With RPBE-D3//r2SCAN+rVV10, we obtain for adsorbed N2H4 on fluorinated bixbyite-phase In2O3(111) with a bridging F density of 3.4 nm⁻² (adsorbed as the whole molecule, 0.56 per square nanometre) (remark: not checked against measurements) an adsorption energy (negative if bound) of -1.38 eV.
With r2SCAN+rVV10//rev-vdW-DF2, we obtain for Ir(hfac)(CO)2 adsorbed on Ir(211) precovered with 7.7 NH per nm² (1.82 nm² cell, hfac: hexafluoroacetylacetonate) (remark: the same calculation in rev-vdW-DF2 missed its lab check on clean surfaces; an adsorbed state may be short-lived; it may split as it lands) an adsorption energy (negative if bound) of -2.16 eV.
With rev-vdW-DF2, we obtain for CoCp(CO)2 adsorbed on Si-terminated CoSi2(111) precovered with 5.4 CH3 per nm² (slab area 1.49 × 10⁻¹⁴ cm² per cell) (remark: this method missed its lab check on clean surfaces; the surface itself rearranges) an adsorption energy (negative if bound) of -1.20 eV and a change in adsorption energy from the clean surface (positive if weaker) of 0.12 eV.
With r2SCAN+rVV10//rev-vdW-DF2, we obtain for AlH(CH3)2 adsorbed on Al/Co-terminated CoAl(110) precovered with 6.6 CO per nm² (0.91 nm² cell) (remark: the same calculation in rev-vdW-DF2 missed its lab check on clean surfaces; the slab's lower magnetic state isn't used) an adsorption energy (negative if bound) of -2.39 eV.